Calculated properties

According to r2SCAN+rVV10 with HSE06 band edges, monolayer WSTe stacked on monolayer PtSe2 (remark: this method failed a lab check: barrier for holes) has a hole barrier from the lower sheet into the upper of -1.043 eV. According to r2SCAN+rVV10, CoSi (100) (P213) on an InGaP2 (100) (P-4m2) [zincblende (110)] substrate has a shortest distance across of 2.19 Å and an interface dipole of -0.29 eV. At the r2SCAN+rVV10 level, Cu2GeTe3 (121) (Imm2) on a Sr4As2O (101) (I4/mmm) substrate (remark: this method failed a lab check: work of separation) shows a work of separation of 0.90 J/m². According to r2SCAN+rVV10 with HSE06 band edges, Pnma YF3(101) on P21/c GeS2(001) has a valence offset (film less substrate) of -3.57 eV and a conduction offset (film less substrate) of 3.28 eV. At the r2SCAN+rVV10 level, P42/mnm MoO2(100) on I-42d CuGaSe2(103) shows a shortest distance across of 1.88 Å and an interface dipole of 0.59 eV. According to r2SCAN+rVV10 with HSE06 band edges, the MgWO4 (010) (P2/c)/GaN (110) (F-43m) heterojunction has a valence offset (film less substrate) of -1.86 eV and a conduction offset (film less substrate) of -0.05 eV. According to r2SCAN+rVV10 with HSE06 band edges, P-4m2 InGaP2(100) [zincblende (110)] on F-43m GaAs(110) (remark: not checked against measurements) has a valence offset (film less substrate) of -0.41 eV and a conduction offset (film less substrate) of 0.07 eV. Measurements on the interface of GaAs with Ga0.5In0.5P find a valence band offset of 0.3 eV (GaAs's edge is the higher, lattice-matched). Measurements on the interface of GaAs with In0.5Ga0.5P find a conduction band offset of 0.12 eV (In0.5Ga0.5P's edge is the higher). At the r2SCAN+rVV10 level, Sr2Ru3O10 (10-1) (C2/m) on a NaInS2 (10-14) (R-3m) substrate (remark: this method failed a lab check: work of separation) shows a work of separation of 0.83 J/m².